DFT results

According to PBEsol, BaScAgS2Se (Cmcm, orthorhombic) has a CBM effective mass of 0.91 m_e. At the r2SCAN level, RePt8 (I4/mmm, tetragonal) shows a V/N of 15.2 A^3/atom. According to HSE06, BaAuGe3 (I4mm, tetragonal) has a calculated VBM–CBM gap of 0.00 eV. At the r2SCAN level, Sr2PdPt (R3m) (on the lattice of Sr2PdCu) shows a minimum optical phonon frequency ω_min at the Γ point (imaginary modes negative) of 77.53 cm⁻¹. According to r2SCAN+D3(BJ)-ATM, BeInAlTeSe3 (P1, triclinic) (at 6 GPa) has a minimum optical phonon frequency ω_min at the Γ point (imaginary modes negative) of 69.35 cm⁻¹, a direction-averaged optical dielectric constant of 6.962 and an orientationally averaged refractive index in the long-wavelength limit of 2.639. According to PBEsol, RbAlSi (P6_3/mmc, hexagonal) (remark: doubtful: the gap is so narrow that the bands may be inverted) has a CBM effective mass of 0.22 m_e. According to r2SCAN, SrPbFeBiO6 (F-43m, cubic) (remark: not the ground state; doubtful: the run may have ended in a false, metastable or unconverged electronic or spin state; without LO-TO splitting) has a highest phonon wavenumber at q = 0 (without LO–TO splitting) of 439 cm⁻¹. At the r2SCAN+D3(BJ) level, ScClI2 (Cm, monoclinic) shows a highest Gamma-point phonon wavenumber of the calculated cell of 430.1 cm⁻¹. According to PBEsol, half-Heusler ScNiBi has a polycrystalline shear modulus in the Voigt-Reuss-Hill approximation of 59.90 GPa, an E_Hill of 150.0 GPa, a C11 of 188.2 GPa, a C12 of 57.21 GPa and a C44 of 56.42 GPa. At the SevenNet-l3i5 (machine-learned potential) level, Ti3WO8 (Immm) shows a V/N of 11.1 A^3/atom. According to HSE06, V4Au3 (P6/mmm, hexagonal) has a V/N of 15.6 A^3/atom. According to PET-OMAD-S (machine-learned potential), NaCu3S2 (P-3m1, trigonal) has a heat of formation of -0.38 eV atom⁻¹. According to PBEsol, Ba2Y2AgAuSe2Te4 (Amm2, orthorhombic) has a heat of formation of -1.37 eV atom⁻¹. At the r2SCAN level, SrAg2PbS4 (I-42m, tetragonal) (+0.75% uniaxial strain along [100]) shows a lattice parameter c of 7.793 Å, a ρ of 5.569 g cm⁻³, a mean distance to the closest neighbouring atom of 2.611 Å, a distance from sulfur to the closest atom in its first coordination shell of 2.490 Å, a distance from sulfur to the furthest atom in its first coordination sphere of 2.493 Å and an average strain perpendicular to the loading direction of -0.243 %. According to SevenNet-0 (machine-learned potential), Au8Mn3Cu (C2/m) has a θD from the mean sound velocity of 118.7 K. At the PBEsol level, TeS (P1, triclinic) (-3% biaxial strain in the (001) plane, other dimensions held) (remark: without LO-TO splitting) shows a highest phonon wavenumber at q = 0 (without LO–TO splitting) of 376 cm⁻¹.